Relaxed structures from a DFT study of the aqueous equilibrium [Sc(NO3)(H2O)5]²⁺ ⇌ [Sc(NO3)(OH)(H2O)4]⁺ + H⁺; ligand, in any protonation state: nitrate

They can include metastable forms and fragments. Learned potentials proposed many of the starting structures.

A dissolved species (9 H, 1 N, 8 O and 1 Sc atoms, charge +1, singlet), relaxed in B3LYP-D4 in a continuum of water:
19
pbc="F F F"
Sc -0.178 -0.175 0.248
O -0.239 -1.792 -1.378
N 0.643 -2.527 -0.838
O 1.118 -2.072 0.246
O 1.003 -3.581 -1.321
O 1.406 0.72 -1.059
O -1.573 -0.936 1.312
O 1.294 0.092 1.868
O -0.566 1.893 0.965
O -1.517 0.592 -1.346
H 1.193 1.164 -1.895
H -2.504 -1.163 1.188
H -1.987 -0.034 -1.921
H 2.145 -0.377 1.88
H -1.476 2.116 1.222
H -2.156 1.289 -1.123
H 1.46 0.981 2.219
H -0.249 2.636 0.425
H 2.183 1.174 -0.694

A dissolved species (11 H, 1 N, 9 O and 1 Sc atoms, charge +1, singlet), relaxed in B3LYP-D4 in a continuum of water:
22
pbc="F F F"
Sc 0.191 -0.133 0.062
O -2.16 -0.042 -0.644
N -2.226 1.2 -0.459
O -1.164 1.751 -0.029
O -3.241 1.846 -0.676
O -0.468 -2.239 -0.509
O 1.882 -1.025 0.427
O 1.608 1.54 -0.672
O 0.186 -0.06 -2.176
O 0.723 1.076 1.97
O -1.029 -0.865 1.791
H -1.268 -2.334 -1.052
H 0.204 -2.797 -0.932
H 1.989 -1.986 0.429
H 2.475 1.53 -0.238
H 1.282 2.449 -0.576
H -0.08 -0.832 -2.698
H 0.986 0.301 -2.589
H 1.677 1.123 2.14
H 0.413 1.996 1.991
H -1.34 -1.784 1.772
H -0.642 -0.715 2.668

A dissolved species (13 H, 1 N, 10 O and 1 Sc atoms, charge +1, singlet), relaxed in B3LYP-D4 in a continuum of water:
25
pbc="F F F"
Sc -0.052 0.225 0.082
O -0.334 -2.206 0.241
N 0.296 -3.091 0.884
O -0.296 -4.104 1.273
O 1.52 -2.936 1.11
O -0.098 0.018 2.038
O 0.954 1.417 -1.752
O -2.293 -0.398 0.269
O -1.341 2.032 -0.182
O 1.251 1.914 0.938
O -0.624 -0.656 -1.928
O 1.968 -0.637 -0.173
H -0.648 -0.689 2.404
H 0.923 2.385 -1.775
H 1.878 1.185 -1.934
H -2.307 -1.358 0.424
H -2.724 -0.008 1.046
H -0.939 2.886 -0.404
H -2.139 1.955 -0.73
H 1.292 2.791 0.527
H 1.03 2.061 1.872
H -0.598 -0.014 -2.656
H -1.427 -1.187 -2.048
H 2.012 -1.5 0.314
H 2.695 -0.087 0.159

A dissolved species (7 H, 1 N, 7 O and 1 Sc atoms, charge +1, singlet), relaxed in B3LYP-D4 in a continuum of water:
16
pbc="F F F"
Sc -0.188 -0.228 0.294
O -1.278 1.733 0.295
N -0.577 2.271 -0.625
O 0.34 1.529 -1.096
O -0.774 3.401 -1.016
O -1.168 -1.091 1.633
O -1.379 -0.866 -1.39
O 1.331 -1.589 -0.42
O 1.343 0.626 1.556
H -1.862 -1.185 2.296
H -1.94 -1.658 -1.369
H -1.117 -0.724 -2.315
H 2.272 -1.492 -0.197
H 1.284 -2.031 -1.284
H 2.149 1.042 1.209
H 1.562 0.261 2.429

A dissolved species with 12 outer waters (33 H, 1 N, 20 O and 1 Sc atoms, charge +1, singlet), relaxed in B3LYP-D4 in a continuum of water:
55
pbc="F F F"
Sc -0.315 -0.227 0.863
O -0.676 -2.019 -0.532
N 0.009 -2.846 0.147
O 0.535 -2.36 1.19
O 0.145 -4.007 -0.183
O 1.271 0.316 -0.484
O -1.712 -0.701 2.216
O 1.252 -0.103 2.448
O -0.405 1.984 1.327
O -1.762 0.482 -0.57
H 1.088 0.866 -1.295
H -2.5 -0.149 2.326
H -2.328 -0.062 -1.184
H 0.876 -0.462 3.297
H -1.099 2.214 1.967
H -1.69 1.397 -0.922
H 1.607 0.798 2.638
H -0.587 2.53 0.514
H 2.144 0.647 -0.144
O 3.719 2.315 -2.172
H 4.079 3.214 -2.141
H 3.775 1.982 -1.248
O 0.405 0.327 -4.658
H -0.205 0.71 -5.306
H -0.098 -0.417 -4.236
O 3.634 1.289 0.424
H 3.247 1.837 1.141
H 3.894 0.445 0.862
O -3.262 -1.025 -2.173
H -4.06 -0.62 -2.545
H -3.567 -1.813 -1.643
O 2.105 2.492 2.407
H 2.222 3.136 3.12
H 1.206 2.636 2.041
O -3.92 -3.189 -0.722
H -3.5 -3.173 0.178
H -4.868 -3.301 -0.559
O 3.758 -1.161 1.677
H 4.314 -1.292 2.46
H 2.867 -0.944 2.029
O -2.678 -3.176 1.698
H -3.246 -3.437 2.437
H -2.343 -2.268 1.929
O -0.918 3.011 -1.084
H -0.187 2.78 -1.714
H -1.29 3.86 -1.364
O 1.03 1.951 -2.582
H 0.837 1.414 -3.393
H 1.994 2.166 -2.577
O -0.22 -1.199 4.413
H -0.45 -0.631 5.163
H -0.924 -1.038 3.73
O -0.912 -1.74 -3.449
H -1.811 -1.469 -3.153
H -0.48 -1.972 -2.608

A dissolved species with 12 outer waters (35 H, 1 N, 21 O and 1 Sc atoms, charge +1, singlet), relaxed in B3LYP-D4 in a continuum of water:
58
pbc="F F F"
Sc 0.438 -0.331 -0.286
O -2.639 -0.615 -0.801
N -2.518 0.552 -0.42
O -1.352 1.045 -0.271
O -3.505 1.268 -0.176
O 0.338 -2.387 -1.118
O 2.38 -0.892 -0.105
O 1.274 1.744 -0.856
O 0.036 -0.209 -2.499
O 0.972 0.62 1.677
O -0.744 -1.313 1.251
H -0.504 -2.715 -1.523
H 0.603 -3.098 -0.484
H 2.669 -1.498 -0.804
H 2.259 1.723 -0.747
H 0.981 2.495 -0.275
H 0.598 -0.824 -2.997
H 0.131 0.681 -2.94
H 1.807 1.109 1.641
H 0.317 1.245 2.083
H -1.234 -2.148 1.031
H -0.331 -1.468 2.141
O -2.357 -1.239 -3.737
H -2.091 -1.398 -4.655
H -1.586 -0.793 -3.326
O 2.564 -2.531 2
H 3.488 -2.692 2.24
H 2.57 -1.875 1.244
O -2.009 -3.404 -2.102
H -2.245 -2.692 -2.748
H -1.881 -4.207 -2.629
O 0.341 2.295 -3.357
H 1.02 2.435 -4.036
H 0.815 2.35 -2.495
O 3.879 1.292 -0.235
H 4.531 1.221 -0.948
H 3.462 0.387 -0.159
O 0.582 3.86 0.704
H 1.369 4.374 0.941
H 0.259 3.457 1.547
O -1.753 5.218 0.09
H -1.728 6.119 0.446
H -0.856 4.848 0.262
O 0.909 -4.307 0.745
H 1.572 -3.798 1.274
H 1.364 -5.109 0.447
O -1.886 -3.721 0.732
H -2.066 -3.661 -0.229
H -0.997 -4.126 0.786
O -0.641 2.494 2.735
H -1.556 2.756 2.431
H -0.586 2.713 3.677
O -2.98 3.319 1.707
H -2.631 4.059 1.154
H -3.204 2.623 1.056
O 0.44 -1.945 3.594
H 1.307 -2.132 3.159
H 0.601 -1.177 4.163
